First-principles data

Formula	Symmetry	Case	Theory	Remark	Result
orthorhombic Rh<sub>2</sub>Sn<sub>3</sub>Pb	Fmm2	-	PBEsol+DMFT	-	largest screened d-shell local moment in the paramagnetic phase 0.044 Bohr magnetons; largest instantaneous d-shell magnetic moment 1.156 Bohr magnetons; quasiparticle mass enhancement 1.068
tetragonal CaRuP	P4/nmm	-	PBEsol+DMFT	-	largest screened d-shell local moment in the paramagnetic phase 0.049 Bohr magnetons; largest instantaneous d-shell magnetic moment 1.412 Bohr magnetons; quasiparticle mass enhancement 1.051
rhombohedral Hf<sub>2</sub>NbN<sub>2</sub>	R-3m	-	PBEsol+DMFT	-	largest screened d-shell local moment in the paramagnetic phase 0.069 Bohr magnetons; largest instantaneous d-shell magnetic moment 1.605 Bohr magnetons; quasiparticle mass enhancement 1.036
orthorhombic V<sub>3</sub>Cu	Cmmm	external pressure of 20 GPa	PBEsol+DMFT	-	largest screened d-shell local moment in the paramagnetic phase 0.183 Bohr magnetons; largest instantaneous d-shell magnetic moment 1.874 Bohr magnetons; quasiparticle mass enhancement 1.216
hexagonal ruthenium monoboride (RuB)	P-6m2	-	PBEsol+DMFT	-	largest screened d-shell local moment in the paramagnetic phase 0.000 Bohr magnetons; largest instantaneous d-shell magnetic moment 1.508 Bohr magnetons; quasiparticle mass enhancement 1.127
Y2Ti3MnAl4C2	Fmmm	-	PBEsol+DMFT	not the ground state	largest screened d-shell local moment in the paramagnetic phase 2.096 Bohr magnetons; largest instantaneous d-shell magnetic moment 2.696 Bohr magnetons
ZrMoSe3Te	P3m1	-	PBEsol+DMFT	-	largest screened d-shell local moment in the paramagnetic phase 0.235 Bohr magnetons; largest instantaneous d-shell magnetic moment 1.895 Bohr magnetons; quasiparticle mass enhancement 1.163
orthorhombic V<sub>3</sub>Al	Cmmm	-	PBEsol+DMFT	-	largest screened d-shell local moment in the paramagnetic phase 0.344 Bohr magnetons; largest instantaneous d-shell magnetic moment 1.932 Bohr magnetons; quasiparticle mass enhancement 1.334